Simulation summary

tetragonal ScAsTe (space group P4/nmm, No. 129) / DFT-LDA / computed energy gap: 0.00 eV
triclinic Ca₃IrSn₃ (space group P1̄, No. 2), Va(Ca)× center (8-fold site), 28-atom supercell / r²SCAN / average displacement of first-nearest-neighbor atoms away from the defect site: -0.019 Å / largest displacement magnitude among host-lattice atoms: 0.299 Å
In2TeSe (space group P-3m1), sheet, 2 layers / PBEsol+D3(BJ) / E_vac − E_VBM: 5.52 eV
(100) orthorhombic Mg₂Cd₃Te₅ surface (space group Imm2, No. 44), 4.6 Å thick / WC (remark: doubtful: it includes the strain energy of another functional's geometry) / γ_surf: 0.31 J m⁻²